Computed values

Q: What does HSE06 give for polar orthorhombic (Pca21) Hf0.5Zr0.5O2 with Gd on 12.5% of the cation sites, Ce on 6.25% of the cation sites and compensating vacancies on 3.12% of the O sites (stress-free, one quasi-random Hf13Zr13Gd4Ce2O62 cell, single domain, axis 1 the long one and 3 along the polarization as counted from fluorite) (remark: not checked against measurements; the polar phase is strongly distorted; a more distorted form of the stress-free polar phase is lower)?
A: The piezoelectric constant d31 is 6.1 pm/V, the piezoelectric constant d32 is -1.9 pm/V, the piezoelectric constant d15 is 3.3 pm/V and the piezoelectric constant d24 is 14.7 pm/V.

Task: estimate the RPBE//rev-vdW-DF2 result for adsorbed CHC on Rh(111) with preadsorbed I at 3.0 atoms/nm² (surface cell area 1.01 nm²) (remark: the same calculation in rev-vdW-DF2 missed its lab check on clean surfaces).
Answer: formation energy (against CH4(g) and H2(g)) 3.37 eV and change in adsorption energy from the clean surface (positive if weaker) 0.16 eV

Task: estimate the rev-vdW-DF2//r2SCAN+rVV10 result for AlMe3 adsorbed on fluorinated monoclinic HfO2(001), with 7.6 bridging F per nm² (molecularly adsorbed at 0.95 per nm²) (remark: not checked against measurements; one of several forms of this termination; the surface is metastable, as it has a lower form).
Answer: adsorption energy (against half a free Al2Me6 molecule) -0.97 eV

Q: What does one-shot HSE06 on r2SCAN+rVV10 orbitals and geometries give for an unsupported 5-cation-layer ZrO2 (100) slab cleaved from the cubic Fm-3m phase (pristine surface, fixed symmetry) (remark: not checked against measurements; keeps its phase only while its symmetry is held)?
A: The surface energy (mean of both faces) is 1.68 J/m2 and the energy relative to the bulk monoclinic (P21/c) phase is 716.1 meV per cation.

Q: What does LAK give for SrIn2 intermetallic (P6_3/mmc) (structure optimized with r2SCAN)?
A: The product ρλ of resistivity and mean free path (constant mean free path, along a) is 103 ×10⁻¹⁶ Ω m², the product ρλ of resistivity and mean free path (constant mean free path, along c) is 238 ×10⁻¹⁶ Ω m² and the product ρλ of resistivity and mean free path (constant mean free path, from the conductivity's mean over directions) is 127 ×10⁻¹⁶ Ω m².

Q: What does one-shot HSE06 on r2SCAN+rVV10 orbitals and geometries give for a vacuum-separated Hf0.5Zr0.5O2 (101) slab containing 3 cation planes and constructed from the tetragonal structure (space group P42/nmc) (planes indexed in a 3.6 × 3.6 × 5.2 Å lattice, alternating hafnium and zirconium planes, 2 F replacing oxygen at each of 4 site(s) per 45 Å² per face) (remark: not checked against measurements; the film left that phase as it relaxed, and what it became depends on the search; the phase may yet survive in DFT)?
A: The excess energy per surface area (mean of both faces, relative to the crystal and free HF and H2O at 0 K) is -0.901 J/m², the energy relative to the bulk monoclinic (P21/c) phase and free HF and H2O at 0 K is -296.6 meV per cation and the energy change from the bare film (per O replaced by 2 F, taking up HF and giving off H2O, negative if favorable) is -1.457 eV.

Q: What does ωB97X-D3(BJ) give for the gas-phase insertion TiI4 + SiH2 → Ti(SiH2I)I3?
A: The Ti-I distance (broken bond, in the product) is 3.93 Å, the Ti-I Mayer bond order (broken bond, in the product) is 0.07, the Ti-Si distance (new bond in the product) is 2.49 Å, the Ti-Si Mayer bond order (new bond in the product) is 0.93, the Si-I distance (new bond in the product) is 2.43 Å and the Si-I Mayer bond order (new bond in the product) is 1.11.

Task: estimate the r²SCAN result for the asymmetric 33.6° grain boundary (-2 -13 5)/(-3 -3 2) (Σ33) in CsCl-type ScAl (remark: a lower structure may exist; may depend on the cell's size).
Answer: radius of the largest interstitial hole, to the nearest nucleus 2.18 Å

Task: estimate the DD-r2SCAN result for Y on In's site in bixbyite In2O3 (Ia-3) (in its lowest form at each charge) (remark: not checked against measurements).
Answer: relaxation volume (charge +1, Fermi level at the valence band top) 7.0 Å³ and relaxation volume (charge +1, Fermi level at the conduction band bottom) 12.7 Å³

Q: What does HSE06 on r2SCAN+rVV10 geometries give for Mg/Ta co-substituted AlN in the layered hexagonal phase, kept flat, with cation-site fractions of 25% and 12.5%, respectively (fully relaxed, single Al30Mg12Ta6N48 SQS) (remark: not checked against measurements)?
A: The energy relative to the wurtzite phase is 53.3 meV per formula unit.

Task: estimate the LDA on PBEsol geometries result for a random distribution of Cl on the C sublattice of tantalum carbide TaC (Fm-3m) (concentration 6% on the carbon sublattice, 2.9 per 100 sites overall).
Answer: density of states at the Fermi level 0.34 states/(eV atom)

Task: estimate the r2SCAN+rVV10 result for a single Ni adatom on Al(111) (remark: this method missed its lab check on metal adatoms).
Answer: adsorption energy from the free atom (negative if bound) -3.861 eV

Task: estimate the harmonic transition-state theory on r2SCAN+rVV10//rev-vdW-DF2 result for the reaction MoO(EtCp)* → Mo(EtCp)* + O* on Mo(110) (remark: the same calculation in rev-vdW-DF2 missed its lab check on barriers).
Answer: log10 of the forward rate constant in s⁻¹ (200 °C) 3.6, log10 of the forward rate constant in s⁻¹ (300 °C) 5.3, log10 of the forward rate constant in s⁻¹ (400 °C) 6.5 and log10 of the backward rate constant in s⁻¹ (300 °C, per site at unit coverages) 5.1

Task: estimate the HSE06 result for antimony on the nitrogen site in hexagonal GaN (charge +1, spin 1/2, about C1 symmetry, nucleus: Ga with 4 N at 1.92 to 1.95 Å, 4.98 Å from the atom with the most spin).
Answer: quadrupole coupling eQVzz/h of ⁶⁹Ga -8.75 MHz, field-gradient asymmetry η 0.44, net spin on the atom (in its Voronoi cell) 0.006 electrons, net s spin on the atom (in its PAW sphere) 0.001 electrons, net p spin on the atom (in its PAW sphere) 0.004 electrons and net d spin on the atom (in its PAW sphere) 0.002 electrons

Task: estimate the LAK on r2SCAN geometries result for an In atom (bonded to 6 O; 3.89 Å from the defect) at interstitial H (charge -1; as a hydroxyl; nearest metals Zn at 2.5 Å, Ga at 2.5 Å, In at 2.7 Å, Ga at 2.8 Å and Ga at 2.8 Å) in amorphous In-Ga-Zn-O (In:Ga:Zn = 2:2:1) (remark: such values missed their lab check, which had only other elements; a learned potential made the glass; metals trap two of the electrons, and in HSE06 such forms are almost never as stable as charge +1).
Answer: quadrupole coupling C_Q of ¹¹⁵In 149 MHz

Task: estimate the B2GP-PLYP-D3(BJ)//ωB97X-D3(BJ) result for O-atom loss on electron ionization of gaseous CHF2O (products: CHF2⁺ + O + 2 e⁻) (parent molecule: difluoromethoxy radical) (remark: not checked against measurements).
Answer: thermochemical threshold energy at 0 K 12.82 eV